Within r²SCAN on HSE06 geometries, Ga on Si's site next to interstitial C in diamond cubic Si (Fd-3m) (charge 0, spin 1/2, about C2v symmetry, nucleus: Ga with 1 C at 1.92 Å and 2 Si at 2.32 Å, part of the defect, 1.92 Å from the atom with the most spin) is found to have an atomic spin population (Voronoi partitioning) of -0.006 electrons.